antipolar orthorhombic (Pbca) ZrO2 with La on 6.25% of the cation sites and compensating vacancies on 1.56% of the O sites (clamped to the polar phase's (111) plane at -3% biaxial strain, in its own lowest orientation, one quasi-random Zr30La2O63 cell) was studied in DFT (LDA) (remark: not checked against measurements), where its min(a_pc, b_pc, c_pc) equals 4.962 Å, its intermediate-length cell edge in the pseudocubic setting equals 5.013 Å and its largest pseudocubic lattice parameter equals 5.180 Å. Within DFT (r2SCAN), antipolar orthorhombic (Pbca) Hf0.5Zr0.5O2 with Er on 6.25% of the cation sites and compensating vacancies on 1.56% of the O sites (clamped to the polar phase's (111) plane at +2% biaxial strain, in its own lowest orientation, one quasi-random Hf15Zr15Er2O63 cell) (remark: not checked against measurements) is found to have a min(a_pc, b_pc, c_pc) of 5.092 Å, an intermediate-length cell edge in the pseudocubic setting of 5.147 Å and a largest pseudocubic lattice parameter of 5.299 Å. Within r2SCAN+rVV10, Pca2₁ HfO₂ with 12.5% Ce on the cation sites (Hf₂₈Ce₄O₆₄ SQS supercell, one configuration, matched to the polar phase's (111) plane at 0% biaxial strain, own lowest-energy orientation) (remark: not checked against measurements) is found to have a min(a_pc, b_pc, c_pc) of 5.077 Å, an intermediate-length cell edge in the pseudocubic setting of 5.110 Å and a largest pseudocubic lattice parameter of 5.268 Å. ZrO₂, polar orthorhombic phase (Pca21) (epitaxially strained to the (011) plane of the polar phase at -2% biaxial strain, in its own lowest-energy orientation) was studied in r2SCAN+rVV10 (remark: not checked against measurements), where its min(a_pc, b_pc, c_pc) equals 5.068 Å, its intermediate-length cell edge in the pseudocubic setting equals 5.072 Å and its largest pseudocubic lattice parameter equals 5.165 Å.